amorphous indium gallium zinc oxide with an atomic ratio of In:Ga:Zn = 2:1:3, O atom (neighbours Ga at 1.92 Å (which has 5 O), Zn at 1.94 Å (4 O), In at 2.10 Å (6 O)), sample 1, generated by quenching, no defect introduced, smeared by 1 eV, energy axis anchored to the peak position measured for ZnO | r²SCAN with half a core hole (remark: such values missed their lab check; a learned potential made the glass) | O K-edge onset energy (σ = 0.25 Mb) 531.61 eV | O K-edge XAS centroid (528–548 eV) 538.76 eV | position of the 1st of 3 absorption peaks at the O K edge 534.5 eV | O K-edge NEXAFS peak energy (2nd peak out of 3) 540.3 eV | energy of the 3rd of 3 absorption maxima at the oxygen K edge 543.0 eV
low-density amorphous structure of InGaZnO4 at 5.24 grams per cubic centimetre, O atom (neighbours Zn at 2.03 Å (which has 4 O), Ga at 2.13 Å (5 O), In at 2.23 Å (6 O), In at 2.29 Å (6 O)), sample 5, generated by quenching, no defect introduced, smeared by 1 eV, energy axis anchored to the peak position measured for ZnO | LAK with a full core hole on r²SCAN geometries (remark: such values missed their lab check; a learned potential made the glass) | O K-edge onset energy (σ = 0.25 Mb) 531.56 eV | O K-edge XAS centroid (528–548 eV) 538.00 eV | position of the 1st of 2 absorption peaks at the O K edge 534.0 eV | O K-edge NEXAFS peak energy (2nd peak out of 2) 537.6 eV
amorphous In-Ga-Zn oxide (In:Ga:Zn = 1:3:2), O atom (neighbours Ga at 1.88 Å (which has 5 O), Ga at 1.92 Å (5 O), Ga at 1.93 Å (5 O), In at 2.39 Å (6 O)), defect-free, quenched sample 8, 1 eV broadening, energy scale calibrated to ZnO's measured peak | r²SCAN with a full core hole (remark: such values missed their lab check; a learned potential made the glass) | O K-edge onset energy (σ = 0.25 Mb) 532.75 eV | O K-edge XAS centroid (528–548 eV) 539.52 eV | position of the 1st of 3 absorption peaks at the O K edge 534.5 eV | O K-edge NEXAFS peak energy (2nd peak out of 3) 538.2 eV | energy of the 3rd of 3 absorption maxima at the oxygen K edge 543.3 eV
amorphous In-Ga-Zn oxide (In:Ga:Zn = 4:1:1), O atom (neighbours In at 2.06 Å (which has 5 O), In at 2.10 Å (6 O), In at 2.15 Å (6 O), In at 2.23 Å (5 O)), defect-free, quenched sample 6, 1 eV broadening, energy scale calibrated to ZnO's measured peak | LAK with a full core hole on r²SCAN geometries (remark: such values missed their lab check; a learned potential made the glass) | O K-edge onset energy (σ = 0.25 Mb) 532.08 eV | O K-edge XAS centroid (528–548 eV) 538.44 eV | position of the 1st of 3 absorption peaks at the O K edge 534.4 eV | O K-edge NEXAFS peak energy (2nd peak out of 3) 539.2 eV | energy of the 3rd of 3 absorption maxima at the oxygen K edge 546.6 eV
amorphous Ga-Zn mixed oxide with a molar Ga-to-Zn ratio of 1:2, O atom (neighbours Ga at 1.87 Å (which has 4 O), Zn at 1.99 Å (4 O), Zn at 2.12 Å (4 O), Zn at 2.16 Å (4 O)), sample 1, generated by quenching, no defect introduced, smeared by 1 eV, energy axis anchored to the peak position measured for ZnO | LAK with a full core hole on r²SCAN geometries (remark: such values missed their lab check; a learned potential made the glass) | O K-edge onset energy (σ = 0.25 Mb) 532.48 eV | O K-edge XAS centroid (528–548 eV) 538.15 eV | position of the 1st of 2 absorption peaks at the O K edge 533.8 eV | O K-edge NEXAFS peak energy (2nd peak out of 2) 543.9 eV
amorphous In-Zn mixed oxide with a molar In-to-Zn ratio of 2:1, O atom (neighbours Zn at 2.05 Å (which has 5 O), In at 2.07 Å (5 O), In at 2.20 Å (5 O), In at 2.38 Å (6 O); 3.78 Å from the defect) at an O vacancy (charge 0; the missing O was bonded to 3 In and 1 Zn; nearest metals Zn at 1.8 Å, In at 1.8 Å, In at 2.5 Å, In at 2.7 Å and Zn at 3.8 Å), 1 eV broadening, energies calibrated against the measured ZnO peak | r²SCAN with a full core hole (remark: such values missed their lab check; a learned potential made the glass) | O K-edge onset energy (σ = 0.25 Mb) 531.09 eV | O K-edge XAS centroid (528–548 eV) 538.00 eV | position of the 1st of 2 absorption peaks at the O K edge 534.7 eV | O K-edge NEXAFS peak energy (2nd peak out of 2) 537.9 eV
amorphous Ga-Zn mixed oxide with a molar Ga-to-Zn ratio of 1:5, O atom (neighbours Zn at 2.00 Å (which has 4 O), Zn at 2.01 Å (4 O), Zn at 2.05 Å (4 O), Zn at 2.06 Å (4 O); 2.86 Å from the defect) at an O vacancy (charge +2; the missing O was bonded to 1 Ga and 3 Zn; nearest metals Zn at 2.2 Å, Zn at 2.4 Å, Zn at 2.8 Å, Ga at 2.9 Å and Ga at 3.1 Å), 1 eV broadening, energies calibrated against the measured ZnO peak | r²SCAN with half a core hole (remark: such values missed their lab check; a learned potential made the glass; includes a lasting rearrangement of the glass) | O K-edge onset energy (σ = 0.25 Mb) 531.29 eV | O K-edge XAS centroid (528–548 eV) 538.53 eV | position of the 1st of 3 absorption peaks at the O K edge 535.6 eV | O K-edge NEXAFS peak energy (2nd peak out of 3) 537.8 eV | energy of the 3rd of 3 absorption maxima at the oxygen K edge 542.6 eV
amorphous indium gallium zinc oxide with an atomic ratio of In:Ga:Zn = 3:2:1, O atom (neighbours In at 2.07 Å (which has 5 O), In at 2.10 Å (4 O), In at 2.13 Å (5 O)), sample 2, generated by quenching, no defect introduced, smeared by 1 eV, energy axis anchored to the peak position measured for ZnO | r²SCAN with half a core hole (remark: such values missed their lab check; a learned potential made the glass) | O K-edge onset energy (σ = 0.25 Mb) 531.44 eV | O K-edge XAS centroid (528–548 eV) 538.29 eV | position of the 1st of 2 absorption peaks at the O K edge 533.0 eV | O K-edge NEXAFS peak energy (2nd peak out of 2) 537.4 eV
amorphous indium gallium zinc oxide with an atomic ratio of In:Ga:Zn = 2:3:1, mean spectrum of 8 random O atoms, sample 8, generated by quenching, no defect introduced, smeared by 1 eV, energy axis anchored to the peak position measured for ZnO | r²SCAN with a full core hole (remark: such values missed their lab check; a learned potential made the glass) | O K-edge onset energy (σ = 0.25 Mb) 532.38 eV | O K-edge XAS centroid (528–548 eV) 538.63 eV | E_peak of the O K-edge absorption (single peak) 534.6 eV
amorphous Ga-Zn oxide (Ga:Zn = 1:1), O atom (neighbours Ga at 1.84 Å (which has 4 O), Ga at 1.89 Å (4 O), Zn at 2.03 Å (4 O)), defect-free, quenched sample 8, 1 eV broadening, energy scale calibrated to ZnO's measured peak | r²SCAN with a full core hole (remark: such values missed their lab check; a learned potential made the glass) | O K-edge onset energy (σ = 0.25 Mb) 532.59 eV | O K-edge XAS centroid (528–548 eV) 538.58 eV | position of the 1st of 3 absorption peaks at the O K edge 534.6 eV | O K-edge NEXAFS peak energy (2nd peak out of 3) 537.5 eV | energy of the 3rd of 3 absorption maxima at the oxygen K edge 542.4 eV
amorphous In-Zn mixed oxide with a molar In-to-Zn ratio of 1:1, O atom (neighbours In at 2.05 Å (which has 5 O), Zn at 2.16 Å (5 O), In at 2.18 Å (6 O), In at 2.22 Å (6 O)), sample 6, generated by quenching, no defect introduced, smeared by 1 eV, energy axis anchored to the peak position measured for ZnO | r²SCAN with a full core hole (remark: such values missed their lab check; a learned potential made the glass) | O K-edge onset energy (σ = 0.25 Mb) 531.51 eV | O K-edge XAS centroid (528–548 eV) 538.37 eV | position of the 1st of 4 absorption peaks at the O K edge 533.4 eV | O K-edge NEXAFS peak energy (2nd peak out of 4) 537.9 eV | energy of the 3rd of 4 absorption maxima at the oxygen K edge 540.9 eV | E_peak (O K-edge XAS, peak 4 of 4) 546.3 eV
amorphous In-Zn mixed oxide with a molar In-to-Zn ratio of 1:2, O atom (neighbours Zn at 2.07 Å (which has 3 O), Zn at 2.07 Å (4 O), Zn at 2.11 Å (5 O), Zn at 2.13 Å (5 O), Zn at 2.32 Å (5 O); 2.67 Å from the defect) at an O vacancy (charge 0; the missing O was bonded to 4 Zn; nearest metals Zn at 1.4 Å, Zn at 1.6 Å, Zn at 1.7 Å, Zn at 2.3 Å and Zn at 3.1 Å), 1 eV broadening, energies calibrated against the measured ZnO peak | r²SCAN with half a core hole (remark: such values missed their lab check; a learned potential made the glass) | O K-edge onset energy (σ = 0.25 Mb) 531.17 eV | O K-edge XAS centroid (528–548 eV) 538.30 eV | position of the 1st of 4 absorption peaks at the O K edge 533.9 eV | O K-edge NEXAFS peak energy (2nd peak out of 4) 536.8 eV | energy of the 3rd of 4 absorption maxima at the oxygen K edge 541.6 eV | E_peak (O K-edge XAS, peak 4 of 4) 546.0 eV
amorphous indium gallium zinc oxide with an atomic ratio of In:Ga:Zn = 2:1:1, O atom (of a hydroxyl; neighbours In at 2.08 Å (which has 6 O), In at 2.29 Å (6 O), In at 2.51 Å (7 O); H at 0.982 Å; 0.98 Å from the defect) at interstitial H (charge +1; as a hydroxyl; nearest metals Zn at 2.5 Å, In at 2.5 Å, Ga at 2.7 Å, In at 2.7 Å and In at 2.9 Å), 1 eV broadening, energies calibrated against the measured ZnO peak | LAK with a full core hole on r²SCAN geometries (remark: such values missed their lab check; a learned potential made the glass; includes a lasting rearrangement of the glass) | O K-edge onset energy (σ = 0.25 Mb) 533.34 eV | O K-edge XAS centroid (528–548 eV) 539.43 eV | position of the 1st of 2 absorption peaks at the O K edge 535.1 eV | O K-edge NEXAFS peak energy (2nd peak out of 2) 537.7 eV
amorphous In-Ga-Zn oxide (In:Ga:Zn = 1:4:1), O atom (neighbours Ga at 1.86 Å (which has 5 O), Ga at 1.87 Å (5 O), Ga at 1.94 Å (5 O); 2.64 Å from the defect) at an O vacancy (charge 0; the missing O was bonded to 1 In, 1 Ga and 1 Zn; nearest metals In at 2.3 Å, Zn at 2.3 Å, Ga at 2.6 Å, Ga at 2.6 Å and Zn at 3.2 Å), 1 eV broadening, energy scale calibrated to ZnO's measured peak | r²SCAN with half a core hole (remark: such values missed their lab check; a learned potential made the glass; it may ionize in a larger cell; includes a lasting rearrangement of the glass) | O K-edge onset energy (σ = 0.25 Mb) 532.53 eV | O K-edge XAS centroid (528–548 eV) 540.02 eV | position of the 1st of 3 absorption peaks at the O K edge 534.2 eV | O K-edge NEXAFS peak energy (2nd peak out of 3) 536.7 eV | energy of the 3rd of 3 absorption maxima at the oxygen K edge 542.4 eV
amorphous indium gallium zinc oxide with an atomic ratio of In:Ga:Zn = 10:1:1, O atom (neighbours Ga at 1.89 Å (which has 4 O), In at 2.13 Å (5 O), In at 2.19 Å (6 O)), sample 5, generated by quenching, no defect introduced, smeared by 1 eV, energy axis anchored to the peak position measured for ZnO | r²SCAN with a full core hole (remark: such values missed their lab check; a learned potential made the glass) | O K-edge onset energy (σ = 0.25 Mb) 531.55 eV | O K-edge XAS centroid (528–548 eV) 538.21 eV | position of the 1st of 3 absorption peaks at the O K edge 533.3 eV | O K-edge NEXAFS peak energy (2nd peak out of 3) 537.6 eV | energy of the 3rd of 3 absorption maxima at the oxygen K edge 545.5 eV
amorphous indium gallium zinc oxide with an atomic ratio of In:Ga:Zn = 2:2:1, O atom (of a hydroxyl; neighbours Zn at 2.02 Å (which has 4 O), In at 2.12 Å (5 O); H at 0.978 Å; 0.98 Å from the defect) at interstitial H (charge +1; as a hydroxyl; nearest metals Zn at 2.4 Å, In at 2.4 Å, Zn at 2.6 Å, Ga at 2.7 Å and Zn at 2.9 Å), 1 eV broadening, energies calibrated against the measured ZnO peak | r²SCAN with half a core hole (remark: such values missed their lab check; a learned potential made the glass) | O K-edge onset energy (σ = 0.25 Mb) 532.88 eV | O K-edge XAS centroid (528–548 eV) 539.79 eV | position of the 1st of 2 absorption peaks at the O K edge 539.2 eV | O K-edge NEXAFS peak energy (2nd peak out of 2) 544.7 eV
amorphous In-Zn oxide (In:Zn = 5:1), O atom (of a hydroxyl; neighbours In at 2.18 Å (which has 6 O), In at 2.29 Å (6 O), In at 2.56 Å (6 O); H at 0.975 Å; 0.97 Å from the defect) at interstitial H (charge +1; as a hydroxyl; nearest metals Zn at 2.5 Å, In at 2.6 Å, In at 2.7 Å, In at 2.9 Å and In at 3.1 Å), 1 eV broadening, energy scale calibrated to ZnO's measured peak | r²SCAN with a full core hole (remark: such values missed their lab check; a learned potential made the glass) | O K-edge onset energy (σ = 0.25 Mb) 533.31 eV | O K-edge XAS centroid (528–548 eV) 539.31 eV | position of the 1st of 3 absorption peaks at the O K edge 534.8 eV | O K-edge NEXAFS peak energy (2nd peak out of 3) 538.0 eV | energy of the 3rd of 3 absorption maxima at the oxygen K edge 544.6 eV
amorphous In-Ga-Zn oxide (In:Ga:Zn = 1:3:6), O atom (neighbours Zn at 1.88 Å (which has 3 O), Ga at 1.94 Å (4 O), Zn at 2.04 Å (4 O), Zn at 2.22 Å (4 O); 2.75 Å from the defect) at an O vacancy (charge +2; the missing O was bonded to 4 Zn; nearest metals Zn at 2.1 Å, Zn at 2.6 Å, Zn at 2.8 Å, Zn at 2.9 Å and Ga at 3.5 Å), 1 eV broadening, energy scale calibrated to ZnO's measured peak | LAK with a full core hole on r²SCAN geometries (remark: such values missed their lab check; a learned potential made the glass) | O K-edge onset energy (σ = 0.25 Mb) 532.03 eV | O K-edge XAS centroid (528–548 eV) 538.38 eV | position of the 1st of 3 absorption peaks at the O K edge 534.4 eV | O K-edge NEXAFS peak energy (2nd peak out of 3) 537.8 eV | energy of the 3rd of 3 absorption maxima at the oxygen K edge 544.0 eV
amorphous indium gallium zinc oxide with an atomic ratio of In:Ga:Zn = 3:1:1, O atom (of a hydroxyl; neighbours Ga at 1.92 Å (which has 6 O), Zn at 2.03 Å (5 O), In at 2.59 Å (6 O); H at 0.984 Å; 0.98 Å from the defect) at interstitial H (charge +1; as a hydroxyl; nearest metals Ga at 2.4 Å, Zn at 2.4 Å, Zn at 2.7 Å, In at 3.0 Å and In at 3.2 Å), 1 eV broadening, energies calibrated against the measured ZnO peak | r²SCAN with a full core hole (remark: such values missed their lab check; a learned potential made the glass) | O K-edge onset energy (σ = 0.25 Mb) 533.93 eV | O K-edge XAS centroid (528–548 eV) 539.66 eV | position of the 1st of 2 absorption peaks at the O K edge 536.3 eV | O K-edge NEXAFS peak energy (2nd peak out of 2) 539.8 eV
amorphous In-Ga mixed oxide with a molar In-to-Ga ratio of 1:2, O atom (neighbours Ga at 1.86 Å (which has 4 O), Ga at 1.87 Å (4 O), In at 2.29 Å (5 O)), sample 5, generated by quenching, no defect introduced, smeared by 1 eV, energy axis anchored to the peak position measured for ZnO | LAK with a full core hole on r²SCAN geometries (remark: such values missed their lab check; a learned potential made the glass) | O K-edge onset energy (σ = 0.25 Mb) 531.95 eV | O K-edge XAS centroid (528–548 eV) 538.53 eV | position of the 1st of 3 absorption peaks at the O K edge 533.5 eV | O K-edge NEXAFS peak energy (2nd peak out of 3) 537.1 eV | energy of the 3rd of 3 absorption maxima at the oxygen K edge 540.1 eV
amorphous In-Ga mixed oxide with a molar In-to-Ga ratio of 1:5, O atom (neighbours Ga at 1.88 Å (which has 4 O), Ga at 1.90 Å (4 O), Ga at 1.93 Å (4 O); 3.81 Å from the defect) at an O vacancy (charge +2; the missing O was bonded to 3 Ga; nearest metals Ga at 1.7 Å, Ga at 2.1 Å, Ga at 2.2 Å, Ga at 2.5 Å and Ga at 3.3 Å), 1 eV broadening, energies calibrated against the measured ZnO peak | r²SCAN with half a core hole (remark: such values missed their lab check; a learned potential made the glass) | O K-edge onset energy (σ = 0.25 Mb) 532.98 eV | O K-edge XAS centroid (528–548 eV) 539.06 eV | position of the 1st of 3 absorption peaks at the O K edge 535.6 eV | O K-edge NEXAFS peak energy (2nd peak out of 3) 537.4 eV | energy of the 3rd of 3 absorption maxima at the oxygen K edge 540.7 eV
amorphous In-Ga oxide (In:Ga = 2:1), O atom (neighbours Ga at 1.92 Å (which has 6 O), Ga at 1.97 Å (5 O), In at 2.06 Å (5 O); 2.52 Å from the defect) at an O vacancy (charge 0; the missing O was bonded to 2 In and 1 Ga; nearest metals Ga at 1.5 Å, In at 1.9 Å, In at 2.4 Å, In at 3.2 Å and Ga at 3.3 Å), 1 eV broadening, energy scale calibrated to ZnO's measured peak | LAK with a full core hole on r²SCAN geometries (remark: such values missed their lab check; a learned potential made the glass) | O K-edge onset energy (σ = 0.25 Mb) 531.92 eV | O K-edge XAS centroid (528–548 eV) 538.86 eV | position of the 1st of 3 absorption peaks at the O K edge 534.4 eV | O K-edge NEXAFS peak energy (2nd peak out of 3) 538.2 eV | energy of the 3rd of 3 absorption maxima at the oxygen K edge 542.2 eV
amorphous Ga-Zn mixed oxide with a molar Ga-to-Zn ratio of 2:1, O atom (neighbours Ga at 1.81 Å (which has 4 O), Ga at 1.83 Å (4 O), Zn at 2.05 Å (5 O)), sample 2, generated by quenching, no defect introduced, smeared by 1 eV, energy axis anchored to the peak position measured for ZnO | r²SCAN with a full core hole (remark: such values missed their lab check; a learned potential made the glass) | O K-edge onset energy (σ = 0.25 Mb) 532.54 eV | O K-edge XAS centroid (528–548 eV) 538.73 eV | position of the 1st of 3 absorption peaks at the O K edge 534.7 eV | O K-edge NEXAFS peak energy (2nd peak out of 3) 536.3 eV | energy of the 3rd of 3 absorption maxima at the oxygen K edge 540.4 eV
amorphous In-Zn oxide (In:Zn = 1:5), O atom (of a hydroxyl; neighbours Zn at 2.04 Å (which has 4 O), Zn at 2.05 Å (4 O), In at 2.14 Å (5 O); H at 0.979 Å; 0.98 Å from the defect) at interstitial H (charge +1; as a hydroxyl; nearest metals In at 2.5 Å, Zn at 2.5 Å, Zn at 2.6 Å, Zn at 2.8 Å and Zn at 2.8 Å), 1 eV broadening, energy scale calibrated to ZnO's measured peak | r²SCAN with half a core hole (remark: such values missed their lab check; a learned potential made the glass; includes a lasting rearrangement of the glass) | O K-edge onset energy (σ = 0.25 Mb) 533.47 eV | O K-edge XAS centroid (528–548 eV) 540.25 eV | E_peak of the O K-edge absorption (single peak) 539.1 eV